Computed values

DFT (r2SCAN) predicts that an O atom (bonded to 3 In and 1 Zn; 3.52 Å from the defect) at interstitial H (charge +1; as a hydroxyl; nearest metals Zn at 2.2 Å, Ga at 2.4 Å, Zn at 2.6 Å, Zn at 2.7 Å and In at 2.7 Å) in InGaZnO<sub>4</sub> quenched into the amorphous state at 270 K ps⁻¹ (remark: not checked against measurements; a learned potential made the glass; without the cell's charged background, about 0.2 eV higher per unit of positive charge; with the core hole its sign may differ) has an initial-state O 1s binding energy relative to the average for oxygen in the defect-free film of 0.25 eV and an initial-state O 1s core-level binding energy shift relative to the same atom in the defect-free structure of 0.07 eV.